First-principles data

When trigonal CuAg2Pt3 [P-3m1, No. 164] (uniaxial ε_[11-20] = +2%, ε⊥ = 0) is calculated with EAM (force field), the softest optical mode frequency at q = 0 (negative if unstable) is 29.91 cm⁻¹.
When hexagonal Mo2HfWS8 [P-6m2, No. 187] (lattice fixed to that of WTiMo2S8) is calculated with rVV10, the softest optical mode frequency at q = 0 (negative if unstable) is 15.83 cm⁻¹.